formula & system & method & remark & result \\
\hline
Al$_2$SiO$_5$ on (0001) GaN & Si atom (bonded to 4 O at 1.56 to 1.69 Å; 4.6 Å into the amorphous Al2SiO5 from the interface at the N face (000-1) of GaN) in a stack & HSE & one small model of the interface & Si IAO charge (ground state) 1.79 e \\
bare Mo(110) & C atom (bonded to H and 2 C, and to Mo of the surface) of intact adsorbed acetylacetone (enol), coverage 0.89 per nm² & PBEsol ΔSCF on r²SCAN+rVV10 geometries & its lab check passed, but had no case like this & binding energy of the C 1s photoemission line (zero at the Fermi level, calibrated using one measured line) 284.28 eV \\